Calculated properties

LAK on r2SCAN geometries run on amorphous form of InGaZnO₄, H atom (of a hydroxyl; nearest O at 0.982 and 1.84 Å; its O has Ga at 1.92 Å (which has 4 O), In at 2.21 Å (6 O), Zn at 2.29 Å (5 O)) at interstitial H (charge +1; as a hydroxyl; nearest metals Zn at 2.2 Å, Ga at 2.3 Å, In at 2.4 Å, In at 2.6 Å and Zn at 2.7 Å) (remark: such values missed their lab check, which had only other elements; a learned potential made the glass) finished: nuclear quadrupole coupling constant C_Q of ²H = 0.237 MHz, asymmetry parameter η of the electric field gradient tensor = 0.07
PBEsol ΔSCF on r2SCAN geometries run on low quartz (SiO₂), substitutional Hf on the Si site, charge 0, atom: O with 1 Si at 1.61 Å and 1 Hf at 1.92 Å, 1.9 Å from the defect (remark: such values missed their lab check; r2SCAN's shift here is over 25% off that measured for like bonds) finished: O 1s binding energy shift with respect to the pristine bulk = -0.91 eV